With PBE+D3(BJ), we obtain for the neutral Se vacancy (site 5 of 7) in Pt3TiSSe7 (Pm) (supercell of 24 atoms) a mean outward NN displacement Δr around the defect of 0.028 Å and a maximum host-atom displacement of 0.073 Å.
Calculations on the neutral Se vacancy (site 6 of 6) in ordered Bi2Se1.5Te1.5 (Pm) (supercell of 40 atoms) with PBE+D3(BJ) yield a mean outward NN displacement Δr around the defect of -0.097 Å and a maximum host-atom displacement of 0.318 Å.
Calculations on a neutral Li-on-Ag antisite in Li3Ag (Fm-3m) (32-atom cell) with DFT-LDA yield a mean outward NN displacement Δr around the defect of 0.080 Å and a maximum host-atom displacement of 0.080 Å.
Calculations on the neutral Hf vacancy in HfC (I4/mmm) (+0.5% biaxial strain in the (001) plane, 32-atom supercell) with GGA-PBEsol yield a mean outward NN displacement Δr around the defect of 0.094 Å and a maximum host-atom displacement of 0.097 Å.
With GGA-PBEsol, we obtain for a neutral Zr vacancy in HfZr3N4 (Pm-3m) (32-atom cell) a mean outward NN displacement Δr around the defect of 0.049 Å and a maximum host-atom displacement of 0.056 Å.
Calculations on the neutral Mg vacancy (6-fold site) in C14 Mg2Ca (supercell of 36 atoms) with r²SCAN (remark: doubtful: the result may have an error that comes from the set-up or the analysis) yield a mean outward NN displacement Δr around the defect of -0.042 Å.
Calculations on the neutral Si vacancy (next to 3 Ge and 1 Si) in Si3GeSn2 (P3m1) (supercell of 24 atoms) with GGA-PBEsol yield a mean outward NN displacement Δr around the defect of -0.546 Å and a maximum host-atom displacement of 1.916 Å.
With GGA-PBE, we obtain for the neutral S vacancy in SnS2 (Fd-3m) (supercell of 24 atoms) a mean outward NN displacement Δr around the defect of 0.106 Å and a maximum host-atom displacement of 0.451 Å.
Calculations on the neutral P vacancy in Ru2LaP2 (I4/mmm) (supercell of 25 atoms) with GGA-PBE yield a mean outward NN displacement Δr around the defect of 0.052 Å and a maximum host-atom displacement of 0.076 Å.
Calculations on the neutral In vacancy (site 1 of 3) in ordered In0.75Ga0.25N (P3m1) (supercell of 32 atoms) with GGA-PBEsol yield a mean outward NN displacement Δr around the defect of 0.181 Å and a maximum host-atom displacement of 0.283 Å.
With GGA-PBEsol, we obtain for the neutral Pd vacancy (next to 12 Pd) in Pd4Pt (R-3m) (supercell of 35 atoms) a mean outward NN displacement Δr around the defect of -0.044 Å and a maximum host-atom displacement of 0.056 Å.
With rVV10, we obtain for the neutral Ge vacancy (next to 1 S and 2 Se) in ordered GeS0.5Te0.25Se0.25 (Pm) (supercell of 32 atoms) a mean outward NN displacement Δr around the defect of 0.337 Å and a maximum host-atom displacement of 0.641 Å.
With GGA-PBEsol, we obtain for a neutral Se-on-Hg antisite defect (next to 4 Te) in ZnHg2SeTe2 (Imm2) (supercell of 30 atoms) a mean outward NN displacement Δr around the defect of 0.020 Å and a maximum host-atom displacement of 0.321 Å.
Calculations on a neutral Si vacancy (site 2 of 3) in GeSi3O8 (Pmmm) (36-atom cell) with GGA-PBEsol yield a mean outward NN displacement Δr around the defect of 0.112 Å and a maximum host-atom displacement of 0.129 Å.
Calculations on the neutral As vacancy (site 4 of 6) in AlScGa4As6 (Cm) (supercell of 36 atoms) with GGA-PBE yield a mean outward NN displacement Δr around the defect of -0.405 Å and a maximum host-atom displacement of 0.471 Å.
With GGA-PBE, we obtain for the neutral P vacancy in BP (I-4m2) (+1.6% biaxial strain in the (001) plane, 32-atom supercell) a mean outward NN displacement Δr around the defect of 0.182 Å and a maximum host-atom displacement of 0.183 Å.
Calculations on the neutral C vacancy in ordered Ta0.5Nb0.5C (R-3m) (supercell of 28 atoms) with r²SCAN yield a mean outward NN displacement Δr around the defect of 0.105 Å and a maximum host-atom displacement of 0.111 Å.
Calculations on a neutral Si-on-Ge antisite defect in NiRuGeSi (P2_1) (supercell of 32 atoms) with r²SCAN yield a mean outward NN displacement Δr around the defect of -0.033 Å and a maximum host-atom displacement of 0.077 Å.
Calculations on the neutral As vacancy in wurtzite AlAs (supercell of 48 atoms) with GGA-PBE yield a mean outward NN displacement Δr around the defect of -0.262 Å and a maximum host-atom displacement of 0.322 Å.
Calculations on the neutral Te vacancy in CuTe2 (Pa-3) (supercell of 24 atoms) with GGA-PBE yield a mean outward NN displacement Δr around the defect of 0.160 Å and a maximum host-atom displacement of 0.182 Å.
With GGA-PBEsol, we obtain for a neutral Si vacancy in WGeSi (I4mm) (27-atom cell) a mean outward NN displacement Δr around the defect of -0.016 Å and a maximum host-atom displacement of 0.218 Å.
Calculations on the neutral vanadium vacancy in SnFe2V (Fm-3m) (supercell of 32 atoms) with GGA-PBEsol (remark: not the ground state) yield a mean outward NN displacement Δr around the defect of 0.109 Å and a maximum host-atom displacement of 0.109 Å.
With GGA-PBEsol, we obtain for a neutral O vacancy in β-MnO2 (P42/mnm) (24-atom cell) a mean outward NN displacement Δr around the defect of 0.082 Å and a maximum host-atom displacement of 0.148 Å.
Calculations on the neutral N vacancy (next to 3 Ge and 1 Si) in ordered Si0.5Ge2.5N4 (R-3m) (supercell of 28 atoms) with GGA-PBEsol yield a mean outward NN displacement Δr around the defect of -0.005 Å and a maximum host-atom displacement of 0.162 Å.
With r²SCAN, we obtain for the neutral Cl vacancy (site 2 of 4) in FeKCl4 (P2_1/c) (supercell of 24 atoms) a mean outward NN displacement Δr around the defect of 1.452 Å and a maximum host-atom displacement of 1.464 Å.
Calculations on the neutral As vacancy in ordered NaReAs0.5P0.5 (P4mm) (+3% biaxial strain in the (001) plane, 24-atom supercell) with GGA-PBE yield a mean outward NN displacement Δr around the defect of -0.276 Å and a maximum host-atom displacement of 0.511 Å.
With GGA-PBEsol, we obtain for the neutral C vacancy (site 1 of 3) in 6H-SiC (P6_3mc) (supercell of 48 atoms) a mean outward NN displacement Δr around the defect of 0.035 Å and a maximum host-atom displacement of 0.060 Å.
With GGA-PBEsol, we obtain for a neutral B vacancy (site 3 of 3) in MgAl3B8 (Pmmm) (48-atom cell) a mean outward NN displacement Δr around the defect of 0.091 Å and a maximum host-atom displacement of 0.133 Å.
With GGA-PBE, we obtain for a neutral Ga-on-As antisite defect (site 1 of 2) in ordered GaP0.25As0.75 (I-42m) (supercell of 32 atoms) a mean outward NN displacement Δr around the defect of 0.020 Å and a maximum host-atom displacement of 0.055 Å.
Calculations on the neutral In vacancy (next to 4 As) in ordered In0.5Ga0.5P0.5As0.5 (P3m1) (supercell of 32 atoms) with GGA-PBEsol yield a mean outward NN displacement Δr around the defect of -0.430 Å and a maximum host-atom displacement of 0.454 Å.
Calculations on a neutral Ga vacancy in InGaAl2P4 (P3m1) (32-atom cell) with GGA-PBEsol yield a mean outward NN displacement Δr around the defect of -0.081 Å and a maximum host-atom displacement of 0.100 Å.
With GGA-PBE, we obtain for a neutral La-on-Mg antisite defect in Ga2TlLa3Mg3 (P3) (supercell of 27 atoms) a mean outward NN displacement Δr around the defect of 0.069 Å and a maximum host-atom displacement of 0.181 Å.